Simulation summary

We ran r2SCAN meta-GGA on an O atom (bonded to 2 In and 1 Ga; 3.10 Å from the defect) at an O vacancy with one H 3.4 Å away (charge +1; as H on metal; the missing O was bonded to 1 In and 3 Ga; the metals nearest to the vacant site are Ga at 1.8 Å, Ga at 2.0 Å, Ga at 2.2 Å, In at 2.7 Å and Ga at 3.3 Å) in amorphous ternary oxide containing indium and gallium in a mole ratio of 1 to 2 (remark: such values missed their lab check; a learned potential made the glass) and found that its ¹⁷O NMR quadrupolar coupling parameter C_Q is 3.71 MHz and its electric field gradient asymmetry parameter is 0.47.

When an O atom (bonded to 2 In and 1 Ga at 1.83 to 2.18 Å) in amorphous In-Ga-Zn oxide (In:Ga:Zn = 3:2:1) (defect-free, quenched sample 3) is calculated with r2SCAN meta-GGA (remark: such values missed their lab check; a learned potential made the glass), the ¹⁷O NMR quadrupolar coupling parameter C_Q is 4.44 MHz and the electric field gradient asymmetry parameter is 0.86.

We ran r2SCAN meta-GGA on an O atom (bonded to 2 Ga and 1 Zn; 2.74 Å from the defect) at an O vacancy with one H 2.3 Å away (charge -1; as H on metal; the missing O was bonded to 1 In and 2 Ga; the metals nearest to the vacant site are Ga at 1.5 Å, Zn at 1.6 Å, Zn at 2.3 Å, Ga at 2.5 Å and Ga at 3.0 Å) in InGaZnO4 (amorphous) (remark: such values missed their lab check; a learned potential made the glass; metals trap two of the electrons, and in HSE06 such forms are almost never as stable as charge +1) and found that its ¹⁷O NMR quadrupolar coupling parameter C_Q is 4.12 MHz and its electric field gradient asymmetry parameter is 0.10.

When an O atom (bonded to 2 Ga and 1 Zn; 3.05 Å from the defect) at an O vacancy holding two H (charge +2; as one H on metal and a hydroxyl; the missing O was bonded to 3 Ga; nearest metals Ga at 1.8 Å, Ga at 1.8 Å, Ga at 2.5 Å, Ga at 3.3 Å and Ga at 3.4 Å) in amorphous Ga-Zn oxide (Ga:Zn = 5:1) is calculated with LAK on r2SCAN geometries (remark: such values missed their lab check; a learned potential made the glass), the ¹⁷O NMR quadrupolar coupling parameter C_Q is 4.88 MHz.

We ran LAK on r2SCAN geometries on an O atom (bonded to 1 Ga and 3 Zn; 3.26 Å from the defect) at an O vacancy holding two H (charge 0; as two H on metals; the missing O was bonded to 2 Ga and 1 Zn; nearest metals Ga at 1.7 Å, Ga at 2.0 Å, Zn at 2.4 Å, Zn at 3.0 Å and Zn at 3.3 Å) in amorphous ternary oxide containing gallium and zinc in a mole ratio of 1 to 1 (remark: such values missed their lab check; a learned potential made the glass) and found that its ¹⁷O NMR quadrupolar coupling parameter C_Q is -2.63 MHz.

When an O atom (bonded to 3 In and 1 Ga; 3.52 Å from the defect) at an O vacancy holding one H (charge -1; as H on metal; the missing O was bonded to 1 In and 2 Ga; nearest metals In at 1.8 Å, Ga at 1.8 Å, Ga at 2.4 Å, Zn at 2.8 Å and In at 2.9 Å) in In-Ga-Zn oxide (amorphous, 2:3:1 metal atomic ratio) is calculated with LAK on r2SCAN geometries (remark: such values missed their lab check; a learned potential made the glass; metals trap two of the electrons, and in HSE06 such forms are almost never as stable as charge +1), the ¹⁷O NMR quadrupolar coupling parameter C_Q is 2.59 MHz.

We ran LAK on r2SCAN geometries on an O atom (bonded to 1 In and 3 Zn; 2.78 Å from the defect) at interstitial H (charge -1; as H on metal; nearest metals Zn at 1.7 Å, In at 1.9 Å, Zn at 2.8 Å, Zn at 3.0 Å and Zn at 3.4 Å) in amorphous ternary oxide containing indium and zinc in a mole ratio of 2 to 1 (remark: such values missed their lab check; a learned potential made the glass; usually not the lowest form at this charge; includes a lasting rearrangement of the glass; the sign means little, as η is near 1) and found that its ¹⁷O NMR quadrupolar coupling parameter C_Q is 1.73 MHz.

We ran HSE06 on r2SCAN geometries on an O atom (bonded to 1 In, 1 Ga and 1 Zn at 1.86 to 2.20 Å) in In-Ga-Zn oxide (amorphous, 1:4:1 metal atomic ratio) (sample 3, generated by quenching, no defect introduced) (remark: such values missed their lab check; a learned potential made the glass; the sign means little, as η is near 1) and found that its ¹⁷O NMR quadrupolar coupling parameter C_Q is 5.26 MHz.

When an O atom (bonded to 2 In and 2 Ga; to 1 In and 2 Ga without the defect; 3.22 Å from the defect) at an O vacancy holding one H (charge -1; as H on metal; the missing O was bonded to 1 In and 2 Ga; nearest metals Ga at 1.8 Å, In at 2.1 Å, Ga at 2.1 Å, Ga at 3.4 Å and Ga at 3.6 Å) in amorphous ternary oxide containing indium and gallium in a mole ratio of 1 to 5 is calculated with r2SCAN meta-GGA (remark: such values missed their lab check; a learned potential made the glass; metals trap two of the electrons, and in HSE06 such forms are almost never as stable as charge +1), the ¹⁷O NMR quadrupolar coupling parameter C_Q is -3.76 MHz and the electric field gradient asymmetry parameter is 0.34.